According to PBEsol, a neutral Al vacancy in PtCuAl (space group P-3m1) (36-atom cell, from the pure elements) has a defect formation energy of 2.33 eV.
At the r2SCAN+rVV10 level, a neutral Hg vacancy in Cu2HgSiSe4 (space group I-42m) (32-atom cell, from the pure elements) (remark: doubtful: it includes the strain energy of another functional's geometry) shows a defect formation energy of 1.01 eV.
At the PBEsol level, a neutral hydrogen interstitial in GdAgCu4 (space group F-43m, No. 216) (24 atoms per supercell, pure elements as reference) shows a defect formation energy of 0.07 eV.
At the PBEsol level, a neutral rubidium-site vacancy (11-fold site) in Rb2CoI4 (space group P21/m, No. 11) (28 atoms per supercell, pure elements as reference) shows a defect formation energy of 3.17 eV.
At the BLYP level, a neutral germanium-site vacancy (site 2 of 4) in SnSi5C2Ge4 (space group P3m1, No. 156) (36 atoms per supercell, pure elements as reference) (remark: doubtful: it includes the strain energy of another functional's geometry) shows a defect formation energy of 1.35 eV.
At the PET-MAD-S 1.6 (machine-learned potential) level, a neutral Mg vacancy in SrMg2ScAu4 (space group R-3m) (32-atom cell, from the pure elements) shows a defect formation energy of 1.57 eV.
According to rev-vdW-DF2, a neutral yttrium-site vacancy (6-fold site) in Y4TeSe2 (space group R-3m, No. 166) (28 atoms per supercell, pure elements as reference) (remark: doubtful: it includes the strain energy of another functional's geometry) has a defect formation energy of 1.07 eV.
According to HSE06, a neutral scandium-site vacancy (12-fold site) in Sc6RuP2 (space group P31m, No. 157) (27 atoms per supercell, pure elements as reference) (remark: doubtful: it includes the strain energy of another functional's geometry) has a defect formation energy of 1.25 eV.
According to HSE06, a neutral vanadium-site vacancy in Zr2Ti2VN5 (space group R-3m, No. 166) (40 atoms per supercell, pure elements as reference) (remark: doubtful: it includes the strain energy of another functional's geometry) has a defect formation energy of 1.64 eV.
According to OFR2, a neutral selenium-site vacancy (next to 4 Ni) in PdNi5Se8 (space group I-4m2, No. 119) (28 atoms per supercell, pure elements as reference) (remark: doubtful: it includes the strain energy of another functional's geometry) has a defect formation energy of 1.90 eV.
At the PBEsol level, a neutral antimony antisite on the copper site in copper(I) hexafluoroantimonate (space group R-3, No. 148) (32 atoms per supercell, pure elements as reference) (remark: doubtful: it relaxed to a cell whose proportions differ from the given one's by over 8%) shows a defect formation energy of -0.82 eV.
According to r2SCAN, a neutral lanthanum self-interstitial in La2Rh2Au (space group P4/mbm, No. 127) (30 atoms per supercell, pure elements as reference) has a defect formation energy of 1.93 eV.
According to r2SCAN, a neutral nitrogen-site vacancy (site 1 of 2) in Zr8Ga4CN3 (space group P-3m1, No. 164) (48 atoms per supercell, pure elements as reference) has a defect formation energy of 4.69 eV.
At the HSE06 level, a neutral gold self-interstitial in Au2Ni3Sn2 (space group R-3m, No. 166) (28 atoms per supercell, pure elements as reference) (remark: doubtful: it includes the strain energy of another functional's geometry) shows a defect formation energy of 1.00 eV.
According to PET-OMAD-S (machine-learned potential), a neutral scandium-site vacancy in Sc2TeSe (space group P-6m2, No. 187) (36 atoms per supercell, pure elements as reference) has a defect formation energy of 1.13 eV.
At the HSE06 level, a neutral aluminum-site vacancy (site 2 of 2) in ScIn2Al2N5 (space group Cm, No. 8) (30 atoms per supercell, pure elements as reference) (remark: doubtful: it includes the strain energy of another functional's geometry) shows a defect formation energy of 8.27 eV.
At the PBEsol level, a neutral magnesium antisite on the tin site in Mg2Rh4SnGe (space group P4/mmm, No. 123) (32 atoms per supercell, pure elements as reference) shows a defect formation energy of -0.09 eV.
At the r2SCAN+D3(BJ) level, a neutral carbon-site vacancy (4-fold site) in GeSi4C4Sn (space group Cm, No. 8) (30 atoms per supercell, pure elements as reference) shows a defect formation energy of 3.87 eV.
According to r2SCAN+D3(BJ), a neutral W-on-Se antisite (site 1 of 4) in TaW3Se8 (space group Imm2) (24-atom cell, from the pure elements) has a defect formation energy of 4.86 eV.
According to PET-MAD-S 1.6 (machine-learned potential), a neutral titanium-site vacancy (next to 2 C and 1 N) in Ti8C3N2 (space group C2/m, No. 12) (26 atoms per supercell, pure elements as reference) has a defect formation energy of 4.17 eV.
At the AM05 level, a neutral tellurium-site vacancy (next to 1 Ca, 3 Pb and 2 Sr) in SrCaPb2Te4 (space group P2/m, No. 10) (32 atoms per supercell, pure elements as reference) (remark: doubtful: it includes the strain energy of another functional's geometry) shows a defect formation energy of 2.80 eV.
According to r2SCAN+D3(BJ), a neutral oxygen-site vacancy (site 4 of 4) in K2TaNbO6 (space group Cm, No. 8) (30 atoms per supercell, pure elements as reference) (remark: doubtful: it includes the strain energy of another functional's geometry) has a defect formation energy of 6.42 eV.
According to PBEsol, a neutral O vacancy (next to 1 V) in Y2VAsO8 (space group I-4m2) (36-atom cell, from the pure elements) has a defect formation energy of 5.66 eV.
According to HSE06, a neutral O vacancy (site 1 of 2) in ZnAl2SnO6 (space group R3) (40-atom cell, from the pure elements) (remark: doubtful: it includes the strain energy of another functional's geometry) has a defect formation energy of 5.53 eV.